Computed values

Compound & Symmetry & Method & Result \\
\hline
Ca$_{3}$Mn$_{4}$Si$_{4}$ (calcium manganese silicide) & I$\bar{4}$3m & DFT-r2SCAN & principal component of the electric field gradient at the calcium site -4.51 ×10²¹ V/m²; asymmetry parameter of the electric field gradient at Ca 0.05; Ca quadrupolar coupling constant C$_{Q}$ (absolute value) 4.45 MHz; highest zero-field quadrupole resonance frequency of the Ca nuclei 0.953 MHz; principal component of the electric field gradient at the manganese site -3.59 ×10²¹ V/m²; asymmetry parameter of the electric field gradient at Mn 0.92 \\
KAgCO$_{3}$ (silver potassium carbonate) & Pcca & DFT-r2SCAN & principal component of the electric field gradient at the carbon site 2.77 ×10²¹ V/m²; asymmetry parameter of the electric field gradient at C 0.31 \\
MgHgCd$_{2}$S$_{4}$ (magnesium mercury cadmium sulfide) & I$\bar{4}$2m & r2SCAN+rVV10 & principal component of the electric field gradient at the sulfur site -4.05 ×10²¹ V/m²; asymmetry parameter of the electric field gradient at S 0.95; S quadrupolar coupling constant C$_{Q}$ (absolute value) 6.80 MHz; highest zero-field quadrupole resonance frequency of the S nuclei 3.87 MHz \\
NiThF$_{6}$ (nickel thorium fluoride) & Fm$\bar{3}$m & r2SCAN+U & principal component of the electric field gradient at the nickel site 0.00 ×10²¹ V/m²; principal component of the electric field gradient at the thorium site -0.019 ×10²¹ V/m²; asymmetry parameter of the electric field gradient at Th 0.00; Th quadrupolar coupling constant C$_{Q}$ (absolute value) 1.46 MHz; highest zero-field quadrupole resonance frequency of the Th nuclei 0.437 MHz; principal component of the electric field gradient at the fluorine site 6.77 ×10²¹ V/m² \\
Tl2PbGe2S6 & C2/c & r2SCAN+rVV10 & principal component of the electric field gradient at the thallium site -5.78 ×10²¹ V/m²; asymmetry parameter of the electric field gradient at Tl 0.74; principal component of the electric field gradient at the lead site 13.3 ×10²¹ V/m²; asymmetry parameter of the electric field gradient at Pb 0.02; principal component of the electric field gradient at the germanium site 6.20 ×10²¹ V/m²; asymmetry parameter of the electric field gradient at Ge 0.81 \\
NbPS$_{6}$ & I4$_{1}$/acd & r2SCAN+rVV10 & principal component of the electric field gradient at the niobium site -5.41 ×10²¹ V/m²; asymmetry parameter of the electric field gradient at Nb 0.80; Nb quadrupolar coupling constant C$_{Q}$ (absolute value) 41.9 MHz; highest zero-field quadrupole resonance frequency of the Nb nuclei 6.60 MHz; principal component of the electric field gradient at the phosphorus site 0.72 ×10²¹ V/m²; asymmetry parameter of the electric field gradient at P 0.84 \\
C$_{18}$H$_{16}$ClNO & P2$_{1}$ & r2SCAN+rVV10 & principal component of the electric field gradient at the oxygen site -23.3 ×10²¹ V/m²; asymmetry parameter of the electric field gradient at O 0.86; O quadrupolar coupling constant C$_{Q}$ (absolute value) 14.4 MHz; highest zero-field quadrupole resonance frequency of the O nuclei 3.89 MHz; principal component of the electric field gradient at the nitrogen site -13.6 ×10²¹ V/m²; asymmetry parameter of the electric field gradient at N 0.67 \\
AcH$_{2}$I & P$\bar{3}$m1 & r2SCAN+rVV10 & principal component of the electric field gradient at the actinium site 9.92 ×10²¹ V/m²; asymmetry parameter of the electric field gradient at Ac 0.00; principal component of the electric field gradient at the iodine site 5.41 ×10²¹ V/m²; asymmetry parameter of the electric field gradient at I 0.00; I quadrupolar coupling constant C$_{Q}$ (absolute value) 89.9 MHz; highest zero-field quadrupole resonance frequency of the I nuclei 27.0 MHz \\
K$_{2}$PdAs$_{2}$ (potassium palladium arsenide) & Cmcm & r2SCAN+rVV10 & principal component of the electric field gradient at the arsenic site 13.7 ×10²¹ V/m²; asymmetry parameter of the electric field gradient at As 0.02; As quadrupolar coupling constant C$_{Q}$ (absolute value) 103 MHz; highest zero-field quadrupole resonance frequency of the As nuclei 51.3 MHz \\
KFeS$_{2}$ (potassium iron disulfide) & C2/c & DFT-r2SCAN & principal component of the electric field gradient at the sulfur site -5.02 ×10²¹ V/m²; asymmetry parameter of the electric field gradient at S 0.24; S quadrupolar coupling constant C$_{Q}$ (absolute value) 8.42 MHz; highest zero-field quadrupole resonance frequency of the S nuclei 4.25 MHz \\
FeCoPd3 & P21/m & DFT-r2SCAN & principal component of the electric field gradient at the iron site 0.66 ×10²¹ V/m²; asymmetry parameter of the electric field gradient at Fe 0.09; principal component of the electric field gradient at the cobalt site -0.88 ×10²¹ V/m²; asymmetry parameter of the electric field gradient at Co 0.65; Co quadrupolar coupling constant C$_{Q}$ (absolute value) 8.91 MHz; highest zero-field quadrupole resonance frequency of the Co nuclei 1.82 MHz \\
C$_{13}$H$_{8}$BrNOS & P2$_{1}$ & r2SCAN+rVV10 & principal component of the electric field gradient at the bromine site 73.0 ×10²¹ V/m²; asymmetry parameter of the electric field gradient at Br 0.10; Br quadrupolar coupling constant C$_{Q}$ (absolute value) 545 MHz; highest zero-field quadrupole resonance frequency of the Br nuclei 273 MHz \\
YPt$_{7}$Ge$_{2}$ (yttrium platinum germanide) & I4/mmm & DFT-r2SCAN & principal component of the electric field gradient at the yttrium site -0.96 ×10²¹ V/m²; asymmetry parameter of the electric field gradient at Y 0.00; principal component of the electric field gradient at the germanium site 0.62 ×10²¹ V/m²; asymmetry parameter of the electric field gradient at Ge 0.00; Ge quadrupolar coupling constant C$_{Q}$ (absolute value) 2.92 MHz; highest zero-field quadrupole resonance frequency of the Ge nuclei 0.487 MHz \\
Ca$_{2}$NiIrO$_{6}$ (calcium nickel iridium oxide) & C2/m & r2SCAN+U & principal component of the electric field gradient at the calcium site -2.82 ×10²¹ V/m²; asymmetry parameter of the electric field gradient at Ca 0.43; Ca quadrupolar coupling constant C$_{Q}$ (absolute value) 2.79 MHz; highest zero-field quadrupole resonance frequency of the Ca nuclei 0.586 MHz; principal component of the electric field gradient at the nickel site 0.53 ×10²¹ V/m²; asymmetry parameter of the electric field gradient at Ni 0.56 \\
In$_{2}$AlAs$_{3}$ (indium aluminum arsenide) & I$\bar{4}$m2 & r2SCAN+rVV10 & principal component of the electric field gradient at the indium site -1.91 ×10²¹ V/m²; asymmetry parameter of the electric field gradient at In 0.17; In quadrupolar coupling constant C$_{Q}$ (absolute value) 35.6 MHz; highest zero-field quadrupole resonance frequency of the In nuclei 5.93 MHz; principal component of the electric field gradient at the aluminum site 0.88 ×10²¹ V/m²; asymmetry parameter of the electric field gradient at Al 0.00 \\
SbN$_{2}$Se$_{2}$ & C2/m & r2SCAN+rVV10 & principal component of the electric field gradient at the antimony site 2.01 ×10²¹ V/m²; asymmetry parameter of the electric field gradient at Sb 0.08; Sb quadrupolar coupling constant C$_{Q}$ (absolute value) 26.4 MHz; highest zero-field quadrupole resonance frequency of the Sb nuclei 7.90 MHz; principal component of the electric field gradient at the nitrogen site -11.4 ×10²¹ V/m²; asymmetry parameter of the electric field gradient at N 0.01 \\